First-principles data

compound & case & method & remark & bond length Ga-H [Å] & shortest bond length Ga-N [Å] & longest bond length Ga-N [Å] \\
\hline
bare, unpassivated (10-10) GaN & surface Ga atom (bonded to H and 3 N; 0.2 Å above the adsorbate-free surface's top heavy atom) beside the adsorbed product of the step H2 → H* + H* (H2 dissociates at a bond to H), adsorbate coverage of 1.01 per nm² & r²SCAN+rVV10 & the product may have lower forms & 1.55 & 1.97 & 1.98 \\